| formula | space group | case | theory | remark | result |
|---|---|---|---|---|---|
| Rb$_2$ThCl$_2$I$_4$ | C2/m, monoclinic | point defect v$_{\mathrm{Cl}}$[0], 36-site supercell, all Δμ = 0 relative to the elemental phases | PET-OMat-S (machine-learned potential) | - | formation energy 3.60 eV |
| Cd$_5$HgSeTe$_5$ | P3m1, trigonal | point defect Ga$_{\mathrm{Hg}}$, 1 out of 4 | r2SCAN | - | lattice constant a 4.593 Å; lattice constant c 22.46 Å; mean distance from the doped site to its 4 nearest neighbours 2.725 Å; change in volume per atom -0.081 % |
| Ba$_3$SrSn$_2$O$_8$ | Cm, monoclinic | - | PBEsol | - | formation energy -2.49 eV per atom |
| Sc$_2$Nb$_3$Ge$_3$ | Amm2, orthorhombic | - | r2SCAN | - | density of states within about 0.4 eV of the Fermi level 0.495 states/eV per atom |
| Co$_3$NiCu$_2$(11$\bar{2}$0) slab | P$\bar{6}$m2, hexagonal | 4.9-Å-thick slab | HSE06 | - | work function 4.34 eV |
| Ti$_3$SiCN | P$\bar{3}$m1, trigonal | point defect B$_{\mathrm{i}}$[0], 48-site supercell, all Δμ = 0 relative to the elemental phases | PET-OMat-S (machine-learned potential) | - | formation energy 0.44 eV |
| Ta$_4$Pd | Fmmm, orthorhombic | - | r2SCAN-L | - | density of states within about 0.2 eV of the Fermi level 1.021 states/eV per atom |
| TiAlNb2C4 | C2/m | - | r2SCAN+SOC | - | volume 10.6 Å³ per atom |
| CdSnBi$_2$(110) slab | I$\bar{4}$2d, tetragonal | 9.5-Å-thick slab | mBEEF | - | ionization potential 4.48 eV |
| Zr$_2$AlSi$_2$(100) slab | Immm, orthorhombic | 3.9-Å-thick slab | PET-OMAD-S (machine-learned potential) | - | surface energy 1.82 J/m² |
| Cs$_3$KH$_4$S$_2$Se$_2$ | P1, triclinic | - | HSE06 | - | onset of strong absorption (10 per μm) 4.707 eV; reflectance at 589 nm 7.410 %; refractive index at 589 nm 1.748; extinction coefficient at 589 nm 0.000; refractive index at 193 nm 1.875; extinction coefficient at 193 nm 0.487 |
| MgGeAs2 | I-42d | Ta substituting for Ge, 1 in 8 | optB88-vdW | - | net spin moment of the cell 1 μB; largest spin moment on one atom 0.445 μB |
| LiFeCl$_4$ | I$\bar{4}$, tetragonal | - | PBEsol | - | lowest optical phonon at the zone centre (negative if imaginary) 48.84 cm⁻¹ |
| Ti$_6$CuTe$_2$ | - | slab cut parallel to the (10$\bar{1}$0) plane, roughly 12 angstroms thick, using the ordered phase's crystallographic axes, outermost titanium atoms replaced by zirconium | LDA | - | net magnetic moment 0.03 μB per atom |
| PrCu2Sn2 | P4/nmm | - | SOGGA | - | theoretical band gap 0.00 eV |
| Zn$_3$CdHg$_4$Te$_8$ | Cm, monoclinic | - | PBEsol | - | volume 32.1 Å³ per atom |
| MnPtSe4 | C2/m | sheet, 1 layer | HSE06 | not the ground state | electron affinity 5.24 eV |
| La2RhAu3Zn4 | P-4m2 | neutral Zn-on-Au antisite (4-fold site), 30-atom cell | PBEsol | - | density of states within about 0.4 eV of the Fermi level 0.596 states/eV per atom |
| Ti$_4$GaC$_2$S | P$\bar{6}$m2, hexagonal | - | r2SCAN | - | lattice constant a 3.136 Å; lattice constant c 12.27 Å; density 5.042 g/cm³; mean distance to the nearest neighbour 2.261 Å; shortest distance between two atoms 2.121 Å |
| MoSTe | - | two-dimensional structure | HSE06 | - | electron affinity 3.92 eV |
| Nb$_3$C$_2$ | R$\bar{3}$c, rhombohedral | - | r2SCAN+SOC | - | volume 13.0 Å³ per atom |
| D019 yttrium trialuminide | P6$_3$/mmc, hexagonal | point defect Si$_{\mathrm{Al}}$, 1 out of 18 | rev-vdW-DF2 | doubtful: it includes the strain energy of another functional's geometry | substitution energy -0.03 eV |
| Ni$_2$Sn$_3$ | - | slab cut parallel to the (0001) plane, approximately 11 Å thick | r2SCAN | - | density of states within about 0.2 eV of the Fermi level 0.594 states/eV per atom |
| Ca2MgCu3Sn4 | C222 | Li substituting for Cu (8-fold site), 1 in 9 | PET-OMat-S (machine-learned potential) | - | substitution energy -0.54 eV |
| LaAg$_2$Zn$_2$ | I4/mmm, tetragonal | - | PBEsol | - | density of states within about 0.2 eV of the Fermi level 0.745 states/eV per atom; shear modulus (Hill average) 22.71 GPa; Young's modulus (Hill average) 62.66 GPa; elastic constant C11 99.63 GPa; elastic constant C12 70.58 GPa; elastic constant C13 85.36 GPa |
| chalcopyrite zinc tin diphosphide | - | point defect Bi$_{\mathrm{P}}$, 1 out of 16 | r2SCAN | - | substitution energy 1.28 eV |
| Ba$_2$HfS$_2$Se$_2$ | I4/mmm, tetragonal | - | r2SCAN+rVV10 | - | volume 28.5 Å³ per atom |
| CdAlAsSe | R3m, rhombohedral | point defect Ga$_{\mathrm{Al}}$, 1 out of 7 | LDA | doubtful: it includes the strain energy of another functional's geometry | substitution energy 0.44 eV |
| YScMn$_2$CSi$_2$(010) slab | Cm, monoclinic | 9.2-Å-thick slab | r2SCAN | - | work function 3.90 eV |
| TiRh$_3$In$_2$ | P4/mmm, tetragonal | - | LDA | - | density of states within about 0.4 eV of the Fermi level 0.590 states/eV per atom |
| NiSnSb | Pmn21 | - | r2SCAN+rVV10 | - | density of states within about 0.2 eV of the Fermi level 0.275 states/eV per atom |
| indium orthoniobate (InNbO$_4$) | P2/c, monoclinic | point defect Mn$_{\mathrm{In}}$, 1 out of 4 | HISS | doubtful | theoretical widest gap near the Fermi level 3.258 eV |